A (100) film of Co-Pt-Ni compound CoPt₂Ni₄ (roughly 8 angstroms thick, using the ordered phase's crystallographic axes) was studied in PBEsol, where its D(E) averaged from about 0.2 eV below to about 0.2 eV above EF equals 1.523 states/eV per atom, its spin polarization near the Fermi level equals -72.92 % and its largest atomic spin magnetic moment equals 1.935 μ_B.

ordered Ca₄Mg₀.₅Zn₂.₅ (#38) was studied in PBEsol, where its D(E) averaged from about 0.4 eV below to about 0.4 eV above EF equals 0.676 states/eV per atom and its mixing energy relative to Ca₄Mg₃ and Ca₄Zn₃ in the I4/mmm structure equals -0.762 meV/atom.

Au on the Pb site (site 4 of 7) in Pb₇S₃SeTe₃ (#8) (substitution level 1/21) was studied in r2SCAN, where its substitution energy E_sub equals 2.3 eV.

Within BEEF-vdW, ordered ZnSn₀.₅Ge₀.₅P₂ (#82) is found to have a calculated largest spacing between adjacent energy levels near the Fermi level of 1.208 eV and a calculated ε(lowest unoccupied) − ε(highest occupied) of 1.208 eV.

The (100) surface of MgNiSi (P4/nmm) (5.8 Å film) was studied in r2SCAN, where its surface energy equals 1.3 J/m^2.

Ga on the Ge site (next to 5 Ni and 4 Pt) in PtNi₃Ge₂ (platinum nickel germanide) (#99) (with 12.5% gallium) was studied in r2SCAN, where its a equals 3.560 Å, its c-axis lattice parameter equals 6.109 Å, its average of the 9 shortest interatomic distances from the doping site equals 2.491 Å and its lattice volume change on a per-atom basis equals -0.263 %.

Pt substituting for Ni (site 3 of 4) in Fe2PdNi9 (P4/mmm) (1 in 36) was studied in PBEsol, where its a equals 3.540 Å, its c-axis lattice parameter equals 10.56 Å, its average of the 12 shortest interatomic distances from the doping site equals 2.530 Å and its lattice volume change on a per-atom basis equals 1.048 %.

ordered KInAs₀.₅P₀.₅ (#2) was studied in BEEF-vdW (remark: doubtful: it includes the strain energy of another functional's geometry), where its formation energy per atom equals -0.4 eV per atom.

The (0 1 0) surface plane of Ta₂VO₆ (tantalum vanadium oxide) (#12) (thickness t = 3.7 Å) was studied in r²SCAN+rVV10, where its surface energy equals 1.2 J/m^2.

Within PBEsol, the (0 0 1) surface plane of La-In compound La₂In (#62) (thickness t = 14.6 Å) is found to have a mean nearest-neighbour distance of 3.237 Å, a film thickness (nucleus to nucleus) of 13.01 Å and a minimum nearest-neighbour distance of 3.155 Å.

Within MACE-MPA-0 (machine-learned potential), Ru₂SnHfBa₄O₁₂ (#166) is found to have an incompressibility of 98 GPa.

Within r²SCAN+SOC, the (1 0 0) surface plane of CaRuB (calcium ruthenium boride) (#129) (thickness t = 9.9 Å) is found to have a D(E) averaged from about 0.2 eV below to about 0.2 eV above EF of 0.526 states/eV per atom.